DFT results

We ran HSE06 on r²SCAN geometries on an In atom (bonded to 5 O; to 6 O without the defect; 2.92 Å from the defect) at interstitial H (charge -1; as a hydroxyl; nearest metals Zn at 2.5 Å, In at 2.6 Å, In at 2.6 Å, Zn at 2.7 Å and In at 2.9 Å) in amorphous In-Zn oxide (In:Zn = 2:1) (remark: such values missed their lab check, which had only other elements; a learned potential made the glass; it may ionize in a larger cell; metals trap two of the electrons, and in HSE06 such forms are almost never as stable as charge +1; includes a lasting rearrangement of the glass) and found that its quadrupole coupling C_Q of ¹¹⁵In is 285 MHz.
When an In atom (bonded to 6 O at 2.10 to 2.42 Å) in amorphous In-Ga oxide (In:Ga = 2:1) (defect-free, quenched sample 5) is calculated with r²SCAN with semicore states (remark: such values missed their lab check, which had only other elements; a learned potential made the glass), the quadrupole coupling C_Q of ¹¹⁵In is 207 MHz.